DFT results

When Ga$_5$N$_2$P$_2$As in R3m, No. 160 (-1% strain applied along the [0001] axis) is calculated with PET-MAD-S 1.6 (machine-learned potential), the E$_{strain}$ is 1.118 meV/atom and the σ$_{uniaxial}$ (tensile > 0) is -2.042 GPa.